rev-vdW-DF2 predicts that the band of the bend of SiH bonded to Ge and two Si (2 modes per cell) at the reacting site after the step Si2H6(g) → Si2H5* + H* (at the two atoms of one dimer (bare Si and bare Ge)) on Si(001)-(2×1) slab with the remaining surface sites passivated by hydrogen (in-plane cell area of 2.4 nm²) (remark: not checked against measurements; the product may have lower forms) has an infrared intensity (per cell, field normal to the surface) of 0.8 km/mol.
HSE06 on r2SCAN+rVV10 geometries predicts that zinc and vanadium co-doped AlN, rocksalt phase, at 25% and 12.5% of the cation sites, respectively (no applied stress, one SQS realization with cell contents Al30Zn12V6N48) (remark: this method missed its lab check) has a calculated band gap (counting any defect levels) of 1.39 eV.